| Compound | Space group | Method | Electronic DOS at the Fermi energy [per eV per atom] |
|---|---|---|---|
| Sc4CoGa | C2/c | DFT-r2SCAN | 0.77 |